{"compound": "Li5NbO5", "space_group": "#15", "method": "r²SCAN", "hull distance [meV atom⁻¹]": 32, "atomisation energy per atom [eV per atom]": 5.02, "crystallographic density Dx [g/cc]": 3.05}
{"compound": "CoAl2Cr3S8", "space_group": "R3m", "method": "r²SCAN", "hull distance [meV atom⁻¹]": 0.0, "atomisation energy per atom [eV per atom]": 4.36, "crystallographic density Dx [g/cc]": 3.55}